Formula & Space group & Case & Method & Remark & Formation energy [eV per atom] \\
\hline
S$_2$Se$_2$SnZr & Pm, #6 & two-dimensional (2D) nanosheet, 1 layer & PBE+D3(BJ) & - & -0.8 \\
Sc2InN3 & P21/m & - & WC & doubtful: it includes the strain energy of another functional's geometry & -1.3 \\
Ga$_{4}$Te$_{2}$SeS & Pm & - & GGA-PBE & doubtful: it includes the strain energy of another functional's geometry & -0.5 \\
Tl4Al4P4SbAs3 & P3m1 & - & PBEsol+D3(BJ) & doubtful: it includes the strain energy of another functional's geometry & 0.0 \\
BiI$_6$Sb & P312, #149 & - & PBE+D3(BJ) & - & -0.7 \\
gallium aluminum oxide GaAlO$_3$ & Cm, #8 & - & GGA-PBEsol & - & -2.5 \\
magnesium zinc oxide MgZnO$_2$ & Pmn2$_1$, #31 & - & GGA-PBEsol & - & -2.1 \\
HfTaSe2Te2 & Pm & sheet, 1 layer & PET-OMAD-S (machine-learned potential) & doubtful: it includes the strain energy of another functional's geometry & -0.8 \\